Simulation summary

TiAlN2 [I41/amd], migration of the Ir interstitial, alloy with an ordered atomic arrangement by r2SCAN → Bader charge of Ir (in the lowest state) -0.88 e, magnetic moment of Ir (in the lowest state) 0 μB, relaxation volume (in the lowest state) 28.7 Å³, shortest Ir-N distance (in the lowest state) 1.96 Å, shortest Ir-Al distance (in the lowest state) 2.18 Å, shortest Ir-Ti distance (in the lowest state) 2.39 Å
divanadium nitride [P-31m], vacancy-mediated Ir diffusion, on the V sublattice, in a pair with one V vacancy by r2SCAN → Bader charge of Ir (in the lowest state) -0.48 e, magnetic moment of Ir (in the lowest state) 0 μB, relaxation volume (in the lowest state) -0.8 Å³, shortest Ir-N distance (in the lowest state) 2.05 Å
additional iridium atom in the amorphous MgAl2O4 matrix, charge +2 e, most stable site in each amorphous cell, cell-averaged by r2SCAN (remark: a learned potential made the glass) → Bader charge of Ir 0.74 e, net spin moment 1 μB